Crystal & Case & Functional & Remark & Quadrupole coupling C_Q of ¹⁷O [MHz] \\
\hline
a-InGaZnO$_{4}$ (cooling rate 270 K/ps) & O atom (bonded to 2 In, 1 Ga and 1 Zn at 1.84 to 2.35 Å), defect-free, melt-quenched sample 4 & r2SCAN with semicore states & such values missed their lab check; a learned potential made the glass & -1.78 \\